We ran rev-vdW-DF2 on the reaction Rh(hfac)(CO)2(g) + 7/4 O2(g) → Rh(s) + 5/2 CF2O(g) + 1/2 CO2(g) + 4 CO(g) + HF(g) (hfac: hexafluoroacetylacetonate) (remark: this method missed its lab check, putting depositions too far uphill) and found that its electronic reaction energy is -3.68 eV, its reaction free energy with each gas at 1 bar (200 °C) is -7.98 eV, its reaction free energy with each gas at 1 bar (300 °C) is -8.80 eV and its reaction free energy with each gas at 1 bar (400 °C) is -9.62 eV.
When the reaction Ru(dmbd)(CO)3(g) + 10 N2O(g) → Ru(s) + 4 CO2(g) + 5 CO(g) + 5 H2(g) + 10 N2(g) (dmbd: 2,3-dimethylbutadiene) is calculated with rev-vdW-DF2 (remark: this method missed its lab check, putting depositions too far uphill), the electronic reaction energy is -16.53 eV, the reaction free energy with each gas at 1 bar (200 °C) is -26.87 eV, the reaction free energy with each gas at 1 bar (300 °C) is -28.69 eV and the reaction free energy with each gas at 1 bar (400 °C) is -30.52 eV.
When the reaction Ir(EtCp)(cod)(g) + 9/4 (CH3)3CNH2(g) → Ir(s) + 87/8 C2H4(g) + 9/4 HCN(g) (cod: 1,5-cyclooctadiene) is calculated with r2SCAN+rVV10//rev-vdW-DF2 (remark: this method missed its lab check, putting depositions too far uphill), the electronic reaction energy is 12.65 eV, the reaction free energy with each gas at 1 bar (200 °C) is 3.54 eV, the reaction free energy with each gas at 1 bar (300 °C) is 1.86 eV and the reaction free energy with each gas at 1 bar (400 °C) is 0.20 eV.
When the reaction of gaseous TaF5 with 13/4 SiH4(g) to give solid TaSi2, 5/4 SiF4(g) and 13/2 H2(g) is calculated with RPBE//rev-vdW-DF2 (remark: this method missed its lab check, putting depositions too far uphill), the electronic reaction energy is -1.89 eV, the reaction free energy with each gas at 1 bar (200 °C) is -3.54 eV, the reaction free energy with each gas at 1 bar (300 °C) is -3.85 eV and the reaction free energy with each gas at 1 bar (400 °C) is -4.17 eV.
When the reaction Ni(CH2CHCH2)Cp(g) + Si2H6(g) → NiSi2(s) + 4 C2H2(g) + 4 H2(g) is calculated with optB88-vdW//rev-vdW-DF2 (remark: this method missed its lab check, putting depositions too far uphill), the electronic reaction energy is 6.67 eV, the reaction free energy with each gas at 1 bar (200 °C) is 2.18 eV, the reaction free energy with each gas at 1 bar (300 °C) is 1.38 eV and the reaction free energy with each gas at 1 bar (400 °C) is 0.56 eV.
We ran rev-vdW-DF2 on the reaction 2 MoOF4(g) + B2H6(g) → Mo(s) + MoO2F2(g) + 2 BF3(g) + 3 H2(g) (remark: this method missed its lab check, putting depositions too far uphill) and found that its electronic reaction energy is -4.18 eV, its reaction free energy with each gas at 1 bar (200 °C) is -6.21 eV, its reaction free energy with each gas at 1 bar (300 °C) is -6.57 eV and its reaction free energy with each gas at 1 bar (400 °C) is -6.93 eV.
We ran r2SCAN+rVV10//rev-vdW-DF2 on the reaction 2 Ni(CH2CHCH2)2(g) + 4 SiHCl3(g) → Ni2Si(s) + 3 SiCl4(g) + 4 CH3CHCH2(g) (remark: this method missed its lab check, putting depositions too far uphill) and found that its electronic reaction energy is -5.08 eV, its reaction free energy with each gas at 1 bar (200 °C) is -5.52 eV, its reaction free energy with each gas at 1 bar (300 °C) is -5.67 eV and its reaction free energy with each gas at 1 bar (400 °C) is -5.81 eV.
When the reaction Ru(C6H6)(chd)(g) + 3 [AlH(CH3)2]2(g) → RuAl6(s) + 2 C6H6(g) + 1/2 H2(g) + 5 CH3(g) + 7 CH4(g) (chd: 1,3-cyclohexadiene) is calculated with RPBE//rev-vdW-DF2 (remark: this method missed its lab check, putting depositions too far uphill), the electronic reaction energy is 1.49 eV, the reaction free energy with each gas at 1 bar (200 °C) is -4.83 eV, the reaction free energy with each gas at 1 bar (300 °C) is -6.08 eV and the reaction free energy with each gas at 1 bar (400 °C) is -7.31 eV.
When the reaction Ir(C2H4)2Cp(g) + 4 AlH(CH3)2(g) → IrAl(s) + AlCp(g) + 2 Al(CH3)3(g) + 2 C2H4(g) + H2(g) + 2 CH4(g) is calculated with RPBE//rev-vdW-DF2 (remark: this method missed its lab check, putting depositions too far uphill), the electronic reaction energy is -4.50 eV, the reaction free energy with each gas at 1 bar (200 °C) is -5.84 eV, the reaction free energy with each gas at 1 bar (300 °C) is -6.15 eV and the reaction free energy with each gas at 1 bar (400 °C) is -6.44 eV.
When the overall reaction W(C6H6)2 (g) + Si2H6 (g) → WSi2 (s) + 6C2H2 (g) + 3H2 (g) is calculated with RPBE//rev-vdW-DF2 (remark: this method missed its lab check, putting depositions too far uphill), the electronic reaction energy is 9.27 eV, the reaction free energy with each gas at 1 bar (200 °C) is 3.54 eV, the reaction free energy with each gas at 1 bar (300 °C) is 2.48 eV and the reaction free energy with each gas at 1 bar (400 °C) is 1.40 eV.
When the reaction Al(CH3CH(CH2)CH3)3(g) + CoH(PF3)4(g) → CoAl(s) + 3 CH3C(CH2)CH3(g) + 4 PF3(g) + 2 H2(g) is calculated with rev-vdW-DF2 (remark: this method missed its lab check, putting depositions too far uphill), the electronic reaction energy is 2.96 eV, the reaction free energy with each gas at 1 bar (200 °C) is -2.79 eV, the reaction free energy with each gas at 1 bar (300 °C) is -3.84 eV and the reaction free energy with each gas at 1 bar (400 °C) is -4.88 eV.
We ran optB88-vdW//rev-vdW-DF2 on the overall reaction TiF4(g) + 4 SiH4(g) = TiSi2(s) + 2 SiF2(g) + 8 H2(g) (remark: this method missed its lab check, putting depositions too far uphill) and found that its electronic reaction energy is 1.90 eV, its reaction free energy with each gas at 1 bar (200 °C) is -1.14 eV, its reaction free energy with each gas at 1 bar (300 °C) is -1.71 eV and its reaction free energy with each gas at 1 bar (400 °C) is -2.30 eV.
When the reaction Co(EtCp)2(g) + 2 SiH2I2(g) → CoSi2(s) + 2 cyclo[C(CHCH3)CHCHCHCH](g) + H2(g) + 4 HI(g) is calculated with rev-vdW-DF2 (remark: this method missed its lab check, putting depositions too far uphill), the electronic reaction energy is 2.90 eV, the reaction free energy with each gas at 1 bar (200 °C) is -0.09 eV, the reaction free energy with each gas at 1 bar (300 °C) is -0.61 eV and the reaction free energy with each gas at 1 bar (400 °C) is -1.14 eV.
When the reaction Pt(CH3)2(CO)2(g) + 1/3 Si3H8(g) → PtSi(s) + 2 CO(g) + 4/3 H2(g) + 2 CH3(g) is calculated with RPBE//rev-vdW-DF2 (remark: this method missed its lab check, putting depositions too far uphill), the electronic reaction energy is 2.69 eV, the reaction free energy with each gas at 1 bar (200 °C) is -0.11 eV, the reaction free energy with each gas at 1 bar (300 °C) is -0.62 eV and the reaction free energy with each gas at 1 bar (400 °C) is -1.12 eV.
We ran RPBE//rev-vdW-DF2 on the reaction Rh(acac)3(g) + Al(CH3)3(g) → RhAl(s) + 6 C2H4(g) + 6 CO(g) + 3 H2(g) (acac: acetylacetonate) (remark: this method missed its lab check, putting depositions too far uphill) and found that its electronic reaction energy is 6.98 eV, its reaction free energy with each gas at 1 bar (200 °C) is -3.52 eV, its reaction free energy with each gas at 1 bar (300 °C) is -5.42 eV and its reaction free energy with each gas at 1 bar (400 °C) is -7.31 eV.
When the formation of solid MoSi2 from MoI4(g) and 6 SiH3Cl(g) with release of SiI4(g), 3 SiCl2(g) and 9 H2(g) is calculated with rev-vdW-DF2 (remark: this method missed its lab check, putting depositions too far uphill), the electronic reaction energy is 0.40 eV, the reaction free energy with each gas at 1 bar (200 °C) is -3.07 eV, the reaction free energy with each gas at 1 bar (300 °C) is -3.70 eV and the reaction free energy with each gas at 1 bar (400 °C) is -4.34 eV.